Task: estimate the RPBE//r2SCAN+rVV10 result for the etch step F(g) → F (on its neighbour Si), with none of the surface's bonds parted (the first reaction of F• near the Si-Si dimer bond of (*Si)2(*SiI)SiI) on Si(100)(2×1)-I, one I atop each dimer atom (1.18 nm^2 surface supercell) (remark: r2SCAN+rVV10 missed its lab check on barriers; a barrierless path may exist; a higher saddle may lie on the way; another bond may react more easily; includes the strain of a crowded layer; its electronic state is in doubt; semilocal DFT tends to lower or remove radicals' barriers; the etchant has already bound at the start; the path was followed in a higher electronic state; the saddle covers only part of the step; the saddle may be that of another motion).
Answer: reverse barrier 0.29 eV

Q: What does RPBE//r2SCAN+rVV10 give for the etch step (*NH)2(*O)SiF + HF(g) + HF(g) → (*NH)2SiF2 + *OH + HF(g) (HF breaking the Si-O back bond, with a second HF as the proton's relay; NH in place of two of the site's O neighbours) on (101)-oriented α-cristobalite SiO2 with 4.9 single surface silanol groups per square nanometer (supercell cross-section 1.63 nm²) (remark: r2SCAN+rVV10 missed its lab check on barriers; a higher saddle may lie on the way; the saddle covers only a later part of the step; the saddle covers only part of the step)?
A: The reverse barrier (from the adsorbed products) is 1.32 eV.